First-principles data

According to r2SCAN, BaRuSn3 (I4mm) has a real dielectric function ε1(633 nm) of -2.1 and an ε″(633 nm) of 14.

At the r2SCAN level, TmPdSn (Pnma) shows a real dielectric function ε1(633 nm) of 0.17 and an ε″(633 nm) of 15.

At the r2SCAN level, SrPd5Au7 (Imm2) shows a real dielectric function ε1(633 nm) of -5.0 and an ε″(633 nm) of 14.

According to r2SCAN, Sc2Pd3Si2 (Pbam) has a real dielectric function ε1(633 nm) of 0.80 and an ε″(633 nm) of 20.

According to r2SCAN, Sr2CaAg2Al7 (R-3m) has a real dielectric function ε1(633 nm) of -8.4 and an ε″(633 nm) of 20.

At the r2SCAN level, ScHfN2 (P4/mmm) shows a real dielectric function ε1(633 nm) of -5.9 and an ε″(633 nm) of 0.92.

According to r2SCAN, BaPt2B (Ima2) has a real dielectric function ε1(633 nm) of -1.7 and an ε″(633 nm) of 15.

According to r2SCAN+rVV10, NbTeSe2 (P2/m) has a real dielectric function ε1(633 nm) of -3.8 and an ε″(633 nm) of 7.8.

According to r2SCAN, YCoCuSi2 (I-4m2) has a real dielectric function ε1(633 nm) of -2.5 and an ε″(633 nm) of 18.

According to r2SCAN, CaAgZn (Imm2) has a real dielectric function ε1(633 nm) of -15 and an ε″(633 nm) of 16.

According to r2SCAN, Ti2VZn (P4/mmm) has a real dielectric function ε1(633 nm) of 3.7 and an ε″(633 nm) of 19.

At the r2SCAN level, TiCrMn (Imma) shows a real dielectric function ε1(633 nm) of 2.0 and an ε″(633 nm) of 38.

According to r2SCAN, ScNiSb2 (P4/nmm) has a real dielectric function ε1(633 nm) of -5.0 and an ε″(633 nm) of 22.

According to r2SCAN, MgRh2Pt (Imma) has a real dielectric function ε1(633 nm) of -21 and an ε″(633 nm) of 18.

At the r2SCAN+rVV10 level, Y3SbAs2 (P-3m1) shows a real dielectric function ε1(633 nm) of 11 and an ε″(633 nm) of 10.

At the r2SCAN level, La2Cu3AgGa4 (P-4m2) shows a real dielectric function ε1(633 nm) of -5.9 and an ε″(633 nm) of 15.